Computed values

AM05 run on C2Ge2Mn3V (P3m1) (remark: doubtful: it includes the strain energy of another functional's geometry) finished: heat of formation = -0.24 eV per atom
optB86b-vdW run on GeZr2 (I4/mcm) finished: density of states N(E) averaged over approximately EF ± 0.2 eV = 0.500 states/eV per atom